1. Ba2CuAuO4 (P4/mmm): DFT (LDA) mean density of states in a window of roughly ±0.4 eV centred on EF 0.762 states/eV per atom
2. NiPS (P21/c): MACE-MPA-0 (machine-learned potential) K0 103 GPa
3. CdHg₂S₄Zn(100) surface (I4̄2m), film thickness 5.7 Å: DFT-HSE06 ionization potential 6.87 eV
4. Au5Ag6Zn (Immm), (001) surface, 6.0 Å film: DFT-PBEsol work function 4.77 eV
5. S₄SnZr(110) surface (Imma), film thickness 10.3 Å: optB88-vdW surface formation energy 0.52 J/m2
6. FeHf₂Mn₃(101̄0) surface (P6₃/mmc), film thickness 4.2 Å: DFT-r2SCAN mean density of states in a window of roughly ±0.2 eV centred on EF 0.987 states/eV per atom, spin polarization near EF -21.45 %, max. atomic spin moment ms 3.948 Bohr magnetons
7. CoNi2CuAl4 (R-3m), Pd substituting for Ni, 1 in 8: DFT-HSE06 mean density of states in a window of roughly ±0.4 eV centred on EF 0.262 states/eV per atom
8. SrCa5Pt3Li3 (Cm): DFT-PBEsol mean density of states in a window of roughly ±0.4 eV centred on EF 0.547 states/eV per atom, ΔE_mix vs. R3m Sr₂PtLi and R3m Ca₂PtLi 0.414 meV/atom
9. CuScSe₂SnTe(110) surface (Cmcm), film thickness 11.3 Å: DFT-HSE06 ionization potential 5.55 eV
10. 4Hb-S₂Ta: rVV10 a 3.385 Å, unit cell dimension c 23.89 Å [measured: a = 3.332, c = 23.62 Å (4Hb)]
11. H₄IP (P4/nmm), isolated sheet, 3 layers thick: r2SCAN+D4 conduction band minimum below the vacuum level 3.32 eV
12. Si₇Ti₁₀ (P3̄1m): r2SCAN+D3(BJ)-ATM mean density of states in a window of roughly ±0.4 eV centred on EF 0.664 states/eV per atom
13. CGeV₂ (R3m): DFT-PBEsol average volume per atom 11.5 A^3/atom
14. La2AlSi (Pmc21): PET-OMAD-S (machine-learned potential) K0 57 GPa
15. Nb₃O₁₀Sr₄ (I4/mmm), Y_{Sr} (9-fold site), site fraction 1/8: DFT-r2SCAN substitutional energy 0.96 eV
16. Mg₂O₄Si (Cmc2₁), Na_{Si}, site fraction 1/6: DFT (LDA) total spin magnetic moment of the cell 3 Bohr magnetons, max. atomic spin moment ms 0.451 Bohr magnetons
17. Ta₅W₃(110) surface (P4/mmm), film thickness 9.1 Å: SevenNet-l3i5 (machine-learned potential) surface formation energy 2.40 J/m2
18. Al₅Ti₆W (Cmmm): DFT-r2SCAN mean density of states in a window of roughly ±0.4 eV centred on EF 0.766 states/eV per atom
19. CsCl-type PdYb, neutral Pd_{Yb}, simulation box of 32 atoms: DFT-PBEsol (remark: doubtful: the average over energy may be far from the value at the Fermi level itself, and can even change the other way) mean density of states in a window of roughly ±0.4 eV centred on EF 7.868 states/eV per atom
20. SrRh6GeAs3 (P-6m2), neutral Rh vacancy (11-fold site), 33-atom cell, from the pure elements: BEEF-vdW (remark: doubtful: it includes the strain energy of another functional's geometry) ΔEf 1.18 eV
21. Cu₂GaMnSe₄ (I4̄2m), neutral Ga_{Cu}, simulation box of 32 atoms: DFT-PBEsol mean density of states in a window of roughly ±0.4 eV centred on EF 0.253 states/eV per atom, spin polarization near EF 72.08 %, total spin magnetic moment of the cell 18 Bohr magnetons, max. atomic spin moment ms 3.961 Bohr magnetons
22. K2CuO2 (I4/mmm), (110) surface, 10.9 Å film: DFT-HSE06 max. atomic spin moment ms 0.497 Bohr magnetons
23. Ta3FeCo7Sn (R3m): PET-OMat-S (machine-learned potential) Voigt–Reuss–Hill shear modulus 80.01 GPa, E_Hill 210.1 GPa, elastic constant C11 301.5 GPa, elastic constant C12 112.0 GPa, elastic constant C13 132.6 GPa, elastic constant C33 331.2 GPa
24. Al₇As₇InP (Cm): SCAN computed largest energy gap near the Fermi level 1.659 eV, computed energy separation between the highest filled and lowest empty states 1.659 eV